H interstitial in an amorphous In-La mixed oxide (In:La = 5:1 by moles of metal) (mean value over the sites) was studied in DD-PBE0 (remark: a learned potential made the glass; not checked against measurements), where its charge transition level ε(+1/-1) below the CBM with the -1 state restricted to the hydride equals -0.69 eV. An N atom (in C8H24N4Ta; bonded to 2 C and Ta; N-C 1.45 Å, N-Ta 1.95 Å) of the adsorbed product of the step Ge-H* + Ta(NMe2)5 → Ge-Ta(NMe2)4* + HNMe2 on H–Ge(100)(2×1) with one Ge–H bond per dimer atom (adsorption density 0.78 nm⁻²) was studied in HSE06 ΔSCF on r2SCAN+rVV10 geometries (remark: not checked against measurements; the product may have lower forms; less sure, as electrons probably drifted into a level that the hole pulls down), where its shift of the N 1s binding energy relative to N bonded to 2 C and Ta in gaseous Ta(NMe2)5, mean over 5 alike atoms equals 0.72 eV. Within DFT-PBEsol, a single Pt adatom at a B step (with a triangular microfacet) of Pd(111) (remark: the same calculation in r2SCAN+rVV10 missed its lab check on metal adatoms; the adatom is metastable, as it's lower once it enters or rearranges the surface; the program warned about an electronic state) is found to have a step-foot adsorption energy, E<sub>ads</sub> = E(slab+atom) − E(slab) − E(atom) of -5.645 eV. Within DFT-PBEsol, a free-standing 1.19 nm thick (0001) film of Co in P63/mmc (6 atomic layers, with 9.6 H atoms/nm² adsorbed in an ordered layer on the top face) (remark: this method missed its lab check on elements' work functions) is found to have an average work function of the top and bottom surfaces of 5.08 eV. Interstitial Fe at the Frank partial of vacancy type in Si in Fd-3m (Burgers vector 1/3⟨111⟩, line along ⟨110⟩, fault plane (111), core structure: 5/7 ring, with every atom fourfold, one defect per 15.4 Å of line) was studied in HSE06 on r2SCAN geometries (remark: not checked against measurements), where its most stable charge state at the dislocation core with the Fermi level at mid-gap equals 1 e, its equilibrium charge state q in the bulk for E<sub>F</sub> = E<sub>VBM</sub> + E<sub>g</sub>/2 equals 1 e, its core-site defect level (+1/0) above bulk E<sub>v</sub> equals 0.59 eV and its charge transition level ε(+1/0) in the bulk, relative to the VBM equals 0.75 eV. Within DFT-HSE06, V_O + H near the HfO<sub>2</sub>/Si(001) interface (depth 1.1 Å into a-HfO<sub>2</sub> above interface 1, the upper Si(001) face) (remark: one site in one model; includes a wider rearrangement of the stack; its depth differs with its charge; not checked against measurements) is found to have an E<sub>bind</sub> (isolated H atom reference, E<sub>F</sub> = E<sub>CBM</sub>(Si), > 0 if bound) of 2.08 eV. Within r2SCAN+rVV10//rev-vdW-DF2, Rh(hfac)(CO)2 adsorbed on Rh(111) precovered with 23.5 B per nm² (1.57 nm² cell, hfac: hexafluoroacetylacetonate) (remark: the same calculation in rev-vdW-DF2 missed its lab check on clean surfaces; the surface itself rearranges; the layer has a lower arrangement that the search missed; the search may have missed a lower arrangement of the layer; the slab's lower magnetic state isn't used) is found to have an energy of adsorption (negative = exothermic) of -3.72 eV and an adsorption energy difference from the bare surface (positive if weaker) of 0.54 eV. Si<sub>3</sub>H<sub>8</sub>* splitting into SiH<sub>3</sub>SiH<sub>2</sub>* and SiH<sub>3</sub>* on the (111) facet of C54-TiSi<sub>2</sub>, Si-terminated, with 1.7 C<sub>6</sub>H<sub>6</sub> per nm² preadsorbed (A = 1.82 nm²) was studied in harmonic transition-state theory on rev-vdW-DF2 (remark: this method missed its lab check on clean surfaces' barriers; a pose with a barely broken bond is lower; an adsorbed state may be short-lived; it may split as it lands), where its log10(k<sub>f</sub>/s⁻¹) at 200 °C equals 5.8, its log10(k<sub>f</sub>/s⁻¹) at 300 °C equals 6.7 and its log10(k<sub>f</sub>/s⁻¹) at 400 °C equals 7.4. the second transition state in the aqueous cleavage of the Si-H bond of Si(SiH3)3-H (a cluster model of silicon) by F⁻ (4 further explicit waters, etchant at 1 mol/L, associative path; at this point: Si-H breaks and H transfer) was studied in B3LYP-D4/C-PCM, where its Si–H distance to the leaving group equals 2.294 Å and its imaginary-mode frequency ν<sub>i</sub> (magnitude) equals 98 cm⁻¹. Te-substituted GaAlAs<sub>2</sub> (P-4m2, 3.12% of As atoms replaced, dopant density 6.8×10²⁰ cm⁻³) (periodically doped ordered alloy, neutral impurities, r2SCAN cell parameters from before doping, excluding SOC) was studied in LAK on r2SCAN geometries (remark: not checked against measurements), where its calculated intrinsic band gap of the host material equals 1.811 eV. An In atom (bonded to 5 O at 2.08 to 2.16 Å) in amorphous 3:1:1 indium-gallium-zinc oxide (quenched, defect-free, sample ID 8) was studied in LAK on r2SCAN geometries (remark: such values missed their lab check, which had only other elements; a learned potential made the glass), where its ¹¹⁵In NQCC (C_Q) equals 205 MHz. An O atom (bonded to 3 Ga; 3.53 Å from the defect) at interstitial H (charge +1; as a hydroxyl; nearest metals Ga at 2.4 Å, Zn at 2.5 Å, Zn at 2.5 Å, Zn at 2.7 Å and Zn at 2.7 Å) in amorphous gallium zinc oxide with an atomic Ga:Zn ratio of 1:2 was studied in DFT-r2SCAN (remark: such values missed their lab check; a learned potential made the glass; includes a lasting rearrangement of the glass), where its C_Q (e²qQ/h) of ¹⁷O equals 5.23 MHz and its electric field gradient asymmetry parameter equals 0.47. a single Hf atom adsorbed at a close-packed step of Mo(110) was studied in transition-state theory on RPBE with r2SCAN+rVV10's prefactor (remark: the same calculation in r2SCAN+rVV10 missed its lab check on barriers), where its step-edge diffusion hop rate per path along the lower side of the step at 25 °C equals 7300 s⁻¹, its step-edge diffusion hop rate per path along the lower side of the step at 100 °C equals 350000 s⁻¹, its step-edge diffusion hop rate per path along the lower side of the step at 250 °C equals 3e+07 s⁻¹ and its step-edge diffusion hop rate per path along the lower side of the step at 400 °C equals 3.4e+08 s⁻¹. Within HSE06 ΔSCF, a Zr atom (bonded to 4 O at 1.94 to 2.01 Å; 2.4 Å from the defect's centre; 1.1 Å into the amorphous ZrO2 from the interface) at an O vacancy (charge +2; 1.1 Å into the amorphous Al2O3 from the interface) in a stack of amorphous ZrO2 on amorphous Al2O3 (remark: atoms' shifts narrowly missed their lab check; one small model of the interface) is found to have a Zr 3d core-level shift relative to the same atom in the defect-free structure of 0.62 eV. Within RPBE on r2SCAN geometries, Ti on W's site in amorphous W64B20N16 (mean over sites) (remark: not checked against measurements; a learned potential made the glass; sites were chosen for an easy hop of the host's atom) is found to have an energy gained on bringing a W vacancy from far away to a neighbouring site of 0.34 eV. A Zn atom (with a share of the trapped electrons; neighbours O at 1.93, 1.95 and 1.98 Å; nearest metal Ga at 2.47 Å; 1.49 Å from the defect) at an O vacancy (charge 0; the missing O was bonded to 2 Ga and 1 Zn; nearest metals Zn at 1.5 Å, Ga at 1.8 Å, Ga at 2.1 Å, Zn at 3.1 Å and Zn at 3.3 Å) in amorphous 1:1:2 indium-gallium-zinc oxide was studied in HSE06 ΔSCF on r2SCAN geometries (remark: not checked against measurements; a learned potential made the glass; includes a lasting rearrangement of the glass), where its Zn 2p core-level shift (CLS) from the mean Zn binding energy in the pristine film equals -0.63 eV.